Computed values

Q: What does revPBE+D3 give for 6H-B NiBa<sub>3</sub>Sb<sub>2</sub>O<sub>9</sub>?
A: The ε<sub>inf</sub> is 5.87.